Simulation summary

Tl2(C3H6)(B12H12) (space group P1) | HSE06 | theoretical minimum direct band gap: 5.73 eV
Ti2ScNaN4 (space group R-3m) | r2SCAN | theoretical minimum direct band gap: 1.94 eV
Cd2CaLi6O6 (space group R-3) | HSE06 | theoretical minimum direct band gap: 4.43 eV
BiSr3Br3 (space group Pm-3m) | HSE06 | theoretical minimum direct band gap: 2.18 eV
ZnCd2TeO6 (space group P2_1/c) | r²SCAN+rVV10 | theoretical minimum direct band gap: 1.75 eV
BiNaF4 (space group P3) | r2SCAN | theoretical minimum direct band gap: 5.75 eV
SnF3 (space group R-3) | HSE06 | theoretical minimum direct band gap: 4.74 eV
KSeS (space group I-42d) | HSE06 | theoretical minimum direct band gap: 2.21 eV
Tl3(BH4)Cl2 (space group Amm2) | vdW-DF-cx | theoretical minimum direct band gap: 2.55 eV
AcCl3 (space group P63/m) | r²SCANh | theoretical minimum direct band gap: 6.40 eV | density: 4.72 g cm⁻³; vs lab value: density 4.81 g/cm³ (hexagonal, 293 K)
NbBiO2Cl4 (space group Pm) | HSE06 | theoretical minimum direct band gap: 1.84 eV
Li3YBr6 (space group C2/m) | HSE06 | theoretical minimum direct band gap: 5.31 eV
BaGaH5 (space group Pmn21) | HSE06 | theoretical minimum direct band gap: 4.52 eV
TaNdO4 (space group P2_1/c) | HSE06 (remark: 4f levels left out) | theoretical minimum direct band gap: 5.36 eV
TiO5Se (space group P2_1/c) | HSE06 | theoretical minimum direct band gap: 4.89 eV
BiSiO2N (space group P4mm) | HSE06 | theoretical minimum direct band gap: 2.25 eV